a collision-limit estimate on PBE0-D3(BJ) run on gas-phase reaction SiCpMe3 → SiCpMe2 + Me (remark: not checked against measurements) finished: log₁₀ of the upper-bound high-pressure-limit rate coefficient in s⁻¹ at 200 °C = -22.1, log₁₀ of the upper-bound high-pressure-limit rate coefficient in s⁻¹ at 300 °C = -15.0, log₁₀ of the upper-bound high-pressure-limit rate coefficient in s⁻¹ at 400 °C = -10.0
CCSD(T)//PBE0-D3(BJ) run on gas-phase reaction Sc(MeCp)3 + HF → Sc(MeCp)2F + MeCpH (remark: not checked against measurements) finished: heat of reaction at 298 K (ΔH, negative if exothermic) = -101.2 kJ mol⁻¹
r²SCAN+rVV10 run on initially bare Cu(110), after adsorbing 8.4 Br per nm², 0.72 nm² cell (remark: from a provisional projection) finished: arithmetic mean of the Br-Cu ICOHP over added Br atoms bonded to 2 Cu = -1.34 eV, mean Br-Cu bond order (ICOBI) for added Br bonded to 2 Cu = 0.20
PBEsol on HSE06 geometries run on Hf0.5Zr0.5O2/SiO2 on Si(001), mean line of the regular O atoms inside the amorphous SiO2 on the channel's lower face in a stack (remark: one small model of the interface) finished: standard deviation of the initial-state O 1s core-level shift across atoms = 0.32 eV
DD-r²SCAN run on A-type La₂O₃, Mn at the La position, net spin 2 μB at charge +2 and 3 μB at charge +1 (remark: one charge is never the lowest (negative U); such barriers missed their lab check, and real ones can be far lower) finished: electron capture barrier from Marcus theory (initial charge state +2) = 1.28 eV
RPBE run on AlZr₃ in Pm3̄m, cubic, interstitial Al (remark: not checked against measurements) finished: effective E_f of the defect in stoichiometric material at 300 °C = 3.68 eV
HSE06-D3(BJ)//r²SCAN+rVV10 run on amorphous SiO₂ surface bearing 4.1 OH groups per nm², reaction WF6 → WF5* + F* at a full inhibitor layer of acetic acid (bound by AcOH + OH* → C2H3O2* + H2O; 3.4 per nm²), less one molecule per cell,, 1.45 nm² cell (remark: not checked against measurements; one patch of a glass that a learned potential made; the slab has a lower form) finished: transition-state energy relative to the separated reactants = 1.05 eV, activation energy E_a referenced to the adsorbed state = 1.47 eV, TS energy on the inhibited surface relative to that on the uninhibited surface, each at its best site = 0.61 eV, reaction energy with the products still adsorbed, referenced to the separated reactants = -0.14 eV
LC-ωPBE-D3(BJ)/SMD//B3LYP-D4 run on aqueous cleavage of the Si-N bond of Si(OH)3-NHSiH3 (a cluster model of silicon nitride) by H2O2 (keeping its O-O bond), 3 further explicit waters, etchant at 1 mol/L, associative path (remark: this method missed its lab check) finished: ΔG(separated reactants → reactant complex) at 25 °C = 20.4 kJ mol⁻¹, ΔG(INT1, adduct) at 25 °C relative to separated reactants = 89.3 kJ mol⁻¹, Gibbs free energy of the second intermediate (adduct) relative to the separated reactants at 25 °C = 26.0 kJ mol⁻¹, ΔG‡ for Si-N bond cleavage via TS3 measured from the separated reactants at 25 °C = 44.3 kJ mol⁻¹, free energy of the product complex with respect to the isolated reactants at 25 °C = 6.5 kJ mol⁻¹
r²SCAN+rVV10 run on amorphous Al₂O₃ surface bearing 7.2 OH groups per nm², reaction O-H* + BuCHCH2 → O-(BuCHCH2·H)* (BuCHCH2 = 1-hexene), 1.11 nm² cell (remark: this method missed its lab check on barriers; one patch of a glass that a learned potential made; the slab has a lower form) finished: activation energy E_a referenced to the adsorbed state = 1.48 eV, transition-state energy relative to the separated reactants = 0.74 eV
r²SCAN+rVV10//rev-vdW-DF2 run on SiI₂N(CH₃)₂ on the Si-terminated (111) surface of C54-phase TiSi₂ (remark: the same calculation in rev-vdW-DF2 missed its lab check) finished: formation energy with respect to gaseous CH₄, NH₃, SiH₄, HI and H₂ = -1.32 eV
r2SCAN meta-GGA run on amorphous mixed oxide of indium, gallium and zinc in the atomic proportions 1:2:1, O atom (neighbours In at 2.15 Å (which has 5 O), In at 2.17 Å (5 O), In at 2.18 Å (5 O), In at 2.19 Å (6 O); 2.79 Å from the defect) at an O vacancy (charge +1; the missing O was bonded to 2 In, 1 Ga and 1 Zn; nearest metals Zn at 2.1 Å, In at 2.2 Å, In at 2.3 Å, Ga at 2.5 Å and In at 3.3 Å) (remark: not checked against measurements; a learned potential made the glass; this form is never the stable one in HSE06) finished: isotropic component of the ¹⁷O hyperfine tensor = -61.5 MHz, smallest-magnitude principal value of the ¹⁷O hyperfine tensor = -53.6 MHz, ¹⁷O hyperfine tensor eigenvalue of second-largest magnitude = -54.2 MHz, ¹⁷O hyperfine coupling A_zz (largest-magnitude principal value) = -76.8 MHz
rev-vdW-DF2 run on NO adsorbate layer on Si-terminated IrSi(011), indexed with b < a < c, 1.57 nm² cell (remark: not checked against measurements; lies above a mixture of thinner and denser layers in rev-vdW-DF2) finished: integral adsorption energy per adsorbate at 5.1 nm⁻² (negative if bound) = -1.66 eV
r²SCAN ΔSCF on r²SCAN+rVV10 geometries run on clean surface of InGaZnO₄ in the amorphous phase, In atom (bonded to 3 Cl, and to 2 O of the surface) of intact adsorbed InCl3, coverage 0.86 per nm² (remark: not checked against measurements; one small patch, and a learned potential made the glass) finished: XPS chemical shift of In 3d5/2 vs. In bonded to 3 Cl in InCl₃(g) = -2.08 eV, initial-state contribution to the In 3d5/2 core-level shift relative to In bonded to 3 Cl in gas-phase InCl₃ = -0.80 eV, final-state contribution to the In 3d5/2 core-level shift relative to In bonded to 3 Cl in gas-phase InCl₃ = -1.28 eV
r2SCAN meta-GGA run on the asymmetric 48.9° grain boundary (1 -4 0)/(-10 -2 7) (Σ51) in CsCl-type IrAl finished: excess volume per unit area = 0.57 Å, minimum Al-Al internuclear distance = 2.62 Å, nearest-neighbour Al–Ir spacing (minimum) = 2.40 Å, minimum Ir-Ir internuclear distance = 2.54 Å
transition-state theory on HSE06-D3(BJ)//r²SCAN+rVV10 (no better than guessing on published processes) run on amorphous WO3 with 4.1 OH per nm² (a model of tungsten's native oxide) versus amorphous HfO2 with 6.7 OH per nm², initial uptake of MoO2Cl2 after the inhibitor acetylacetone (enol) (100 Pa; a full layer wherever it stays), precursor at 10 Pa (remark: r2SCAN+rVV10 missed its lab check on sticking probabilities; first steps on ideal surfaces, not a film's selectivity; one patch of a glass that a learned potential made; the limits are for a further step that takes 1 s or no time; this approach missed its lab check on selectivity; uptake on HfO2 is rough; uptake on oxidised W is rough) finished: lower bound on log₁₀(r_W,ox/r_HfO₂) for oxidized W at 250 °C = 4.8, upper limit of log10 of the uptake rate on oxidised W over that on HfO₂ at 250 °C = 6.6
DFT (PBEsol) run on hydroxylated m-HfO₂(1̄11) with 2.3 terminal and 2.3 bridging OH groups per nm², band of the bend of OH bonded to Hf (one mode per cell) at the reacting site before the step O-H* + HfBr4 → O-HfBr3* + HBr, 1.3 nm² cell (remark: not checked against measurements) finished: IR intensity per cell from the dynamic dipole normal to the surface = 19 km/mol
harmonic transition-state theory on optB88-vdW//rev-vdW-DF2 run on splitting of chemisorbed HCl into chlorine and hydrogen adatoms on Mo(110) pre-covered by chlorine at 5.3 atoms/nm², 1.12 nm² cell (remark: the same calculation in rev-vdW-DF2 missed its lab check on clean surfaces' barriers; any barrier to entering the layer is left out; the saddle is mainly another motion than the bond's breaking) finished: log10(reaction probability per collision from the gas) at 300 °C, site blocking by the layer ignored = -0.9
HSE06 on r²SCAN+rVV10 geometries run on free-standing (110)-cut membrane of rutile-structured TiO₂ (P42/mnm) comprising 4 cationic layers, 2×1 cell, with 1 H2O taken up on each face per 38 Å² cell (remark: the same calculation in r2SCAN+rVV10 missed its lab check) finished: surface energy γ (mean of both faces, relative to the crystal and free H2O at 0 K) = 0.19 J m-2, average adsorption energy E_ads per H₂O molecule, referenced to the clean slab (negative if favourable) = -0.683 eV
PBE0-D3(BJ)/SMD//B3LYP-D4 run on the aqueous cleavage of the Si-N bond of Si(CH3)(OH)2-NHSiH3 (a cluster model of SiCN) by water (helped by H3PO4), 3 further explicit waters, etchant at 1 mol/L, associative path (remark: this method missed its lab check; the change with temperature is unreliable; ωB97M-V's Si-N barriers are far below those from measured etch rates) finished: log10 of the Eyring rate constant per bond (s⁻¹) at 80 °C and 1 M etchant = 4.5, log10 of the Eyring rate constant per bond (s⁻¹) at 160 °C and 1 M etchant = 3.9
LAK ΔSCF on r²SCAN geometries run on TiN(111)/o-Hf₀.₅Zr₀.₅O₂/TiN(111) capacitor with 5.6 excess O atoms/nm², N atom (bonded to 6 Ti at 2.08 to 2.15 Å; 3.0 Å from the defect's centre; 1.1 Å into the electrode from the electrode's outer plane that the polarization points away from) at an O vacancy (1.3 Å outside the electrode's outer plane that the polarization points away from) in a stack (remark: atoms' shifts narrowly missed their lab check; one small model of the interface; the oxide has a head-to-head domain wall) finished: N 1s core-level shift relative to the same atom in the defect-free structure = -0.09 eV
ωB97M-V without VV10//ωB97X-D3(BJ) run on gaseous Ru(cod)(CO), name: carbonyl(1,5-cyclooctadiene)ruthenium (remark: not checked against measurements) finished: orientationally averaged static electronic polarizability = 21.3 Å^3
r²SCAN-D4//PBE0-D3(BJ) run on the gas-phase reaction Pt(acac)2 → Pt(acac) + acac, acac: acetylacetonate (remark: not checked against measurements) finished: ΔH_rxn at 298 K = 476.9 kJ mol⁻¹
PBEsol ΔSCF on r²SCAN+rVV10 geometries run on fluorinated wurtzite ZnO(0001), with 5.6 bridging F per nm², surface O atom (bonded to 4 Zn; 2.0 Å below the surface's top heavy atom; one of 6 alike) (remark: its lab check passed, but had no case like this; the slab has an unscreened polarization field) finished: O 1s core ionization energy (vacuum-level reference, calibrated using one measured peak) = 535.97 eV
r2SCAN meta-GGA run on amorphous oxide of In and Ga in the atomic ratio 1:1, H atom (neighbours Ga at 1.68 Å (which has 4 O); nearest O at 2.47 and 2.66 Å) at an O vacancy holding two H (charge 0; as two H on metals; the missing O was bonded to 1 In and 2 Ga; nearest metals Ga at 1.8 Å, In at 2.1 Å, Ga at 2.9 Å, Ga at 3.0 Å and Ga at 3.3 Å) (remark: such values missed their lab check, which had only other elements; a learned potential made the glass; includes a lasting rearrangement of the glass) finished: C_Q (e²qQ/h) of ²H = 0.047 MHz, asymmetry parameter η of the electric field gradient tensor = 0.20
r2SCAN meta-GGA run on Ta in Im3̄m, cubic, in tension along [211], other stresses relaxed finished: lateral strain normal to both the tensile axis and [011̄] at 1% elongation = -0.3 %, lateral strain normal to both the tensile axis and [011̄] at 2.5% elongation = -0.7 %, lateral strain normal to both the tensile axis and [011̄] at 5% elongation = -1.4 %, lateral strain normal to both the tensile axis and [011̄] at 7.5% elongation = -2.0 %, lateral strain normal to both the tensile axis and [011̄] at 8.8% elongation = -2.2 %, lateral strain normal to both the tensile axis and [011̄] at 10% elongation = -2.3 %
DFT-LDA run on Ca/Nb co-substituted GaN in the layered hexagonal phase, kept flat, with cation-site fractions of 4.17% and 2.08%, respectively, stress-free, one quasi-random Ga45Ca2NbN48 cell (remark: not checked against measurements) finished: unit-cell edge length a = 3.315 Å, unit-cell parameter c = 4.646 Å
PBE0-D3(BJ)/SMD//B3LYP-D4 with no outer waters and a literature proton hydration energy run on aqueous deprotonation step [PO₂(OH)₂]⁻ → [PO₃(OH)]²⁻ + H⁺ (remark: the same calculation in ωB97M-V/SMD missed its lab check; the method's mean absolute error on like measurements is 4.1 log units) finished: −log K_a at 25 °C = 14.0
r²SCAN+rVV10 + transition-state theory with a kT/h prefactor run on a regular B-N bond near the interface of h-BN on monolayer MoS2, 1.8 Å into the h-BN from interface 1, total charge 0, reaction: among the atoms of B-N + H2, a step that breaks H-H and forms B-H and N-H (remark: one path at one site in one model; a more direct path may be much lower; an end point may not be fully relaxed; may include a change elsewhere in the stack; not checked against measurements) finished: common logarithm of the forward rate coefficient in s⁻¹, with zero-point correction, at 125 °C = -9.8, common logarithm of the forward rate coefficient in s⁻¹, with zero-point correction, at 400 °C = -0.3, base-10 logarithm of the reverse rate constant (s⁻¹) including zero-point energy at 125 °C = 8.3, base-10 logarithm of the reverse rate constant (s⁻¹) including zero-point energy at 400 °C = 10.4
r²SCAN+rVV10 run on InMe3 adsorbed on fluorinated rutile SnO2(110), with 4.7 terminal F and 4.7 bridging F per nm², coverage 0.78 per nm², reacted: split into InC2H6 (on F) and CH3 (on F), 1 In-C bond opened (remark: electrons probably enter the slab's conduction band, so it's sensitive to the cell and method) finished: net Bader charge on the adsorbate's original atoms = 1.57 e, adsorbate-induced shift of the vacuum level = -3.19 eV
r²SCAN+rVV10 run on SiPh(OMe)3 adsorbed on TiN(111), with a full layer of O in the places of the next N, and H on one O in three, coverage 0.62 per nm², intact (remark: an idealized termination) finished: surface deformation energy = 0.12 eV, adsorbate deformation energy = 0.10 eV, interaction energy between the distorted adsorbate and distorted surface = -1.63 eV, nonlocal dispersion contribution to the adsorption energy = -0.75 eV
DFT (PBEsol) run on wurtzite Al₀.₇₅Sc₀.₂₅N doped with 8.33% La on the cation sites, stress-free, one quasi-random Al32Sc12La4N48 cell, uniform polarization reversal through the layered hexagonal structure (remark: not checked against measurements) finished: polarization switching barrier = 138.3 meV per formula unit, energy difference between the reversed and initial states at fixed dopant positions = 20.5 meV per formula unit, spontaneous polarization P_s (half the switched charge along c) = 109.2 μC/cm²
ωB97M-V/C-PCM//B3LYP-D4 run on the aqueous reaction SiH2F2 + H2O2 → H2O + SiHF2(OH), undissociated molecules at 1 mol/L in pure water, no explicit solvent (remark: checked against only a few measurements) finished: reaction Gibbs energy Δ_rG at 25 °C = -451.7 kJ mol⁻¹